With r2SCAN+rVV10, we obtain for one CO2 molecule in amorphous SiO2 structure of typical density obtained via bond-switching moves (diffusion bottleneck in a single cell, Si7O7 ring, centred 2.5 Å from the closest atom of the pristine glass, closest O···O contact 2.49 Å) (remark: the glass is a bond-switching model) a jump distance of 3.3 angstrom, a maximum net displacement of a glass atom in the jump over the barrier of 0.2 angstrom, a ΔE‡ for that one hop from the shallower to the deeper site (coarser settings) of 0.51 eV and an activation energy for that single hop out of the deeper well (coarser computational settings) of 0.78 eV.